Compound	Space group	Method	Remark	Minimum direct band gap E_g (G0W0 on r2SCAN) [eV]	E_g,dir − E_g (G0W0 on r2SCAN) [eV]
Mg4ZnO5	C2/m, #12	G₀W₀@r2SCAN	-	7.01	0.53
Er2ZrS5	Pnma, #62	G₀W₀@r2SCAN	4f levels left out	2.39	0.00